Compound; Symmetry; System; Method; Result
Zr4MoGa; P4/mcc; -; MACE-MPA-0 (machine-learned potential); bulk modulus 102 GPa
ordered In0.5Ga0.5S0.5Se0.5; R3m, #160; -0.8% biaxial strain in the (0001) plane; r2SCAN+rVV10; theoretical band gap 1.28 eV